First-principles data

| compound | space group | functional | n(La 5d) per atom summed over filled states | lanthanum 5d band centre (filled states only, Fermi level at zero) [eV] | n(La 4f) per atom summed over filled states | lanthanum 4f band centre (filled states only, Fermi level at zero) [eV] | n(Pd 4d) per atom summed over filled states | palladium 4d band centre (filled states only, Fermi level at zero) [eV] |
|---|---|---|---|---|---|---|---|---|
| AgPdLaSi2 | #119 | DFT-r2SCAN | 2.2 | -2.56 | 0.2 | -2.04 | 9.3 | -3.35 |